First-principles data

1. orthorhombic NaNiAl₂ in Cmcm, no. 63: r2SCAN magnetic moment per atom 0.00 μB/atom
2. triclinic SrAl₄SnO₂(BO₃)₄ in P1̄, no. 2: r2SCAN magnetic moment per atom 0.00 μB/atom
3. orthorhombic Gd₂ZrO₅ in Cmcm, no. 63: r2SCAN magnetic moment per atom 0.00 μB/atom
4. cubic RaNbO₃ in Pm3̄m, no. 221: r2SCAN magnetic moment per atom 0.00 μB/atom
5. trigonal Bi₂TeS₂ in P3m1, no. 156: rev-vdW-DF2 magnetic moment per atom 0.00 μB/atom
6. trigonal Ge₃Si₅ in P3̄m1, no. 164: r²SCAN+rVV10 magnetic moment per atom 0.00 μB/atom
7. monoclinic Hf₁₅SnGe₁₆ in Cm, no. 8: r2SCAN magnetic moment per atom 0.00 μB/atom
8. Ruddlesden–Popper Sr₃Ru₂O₇ in Ccce, no. 68: r2SCAN (remark: the magnetic order is undecided) magnetic moment per atom 0.33 μB/atom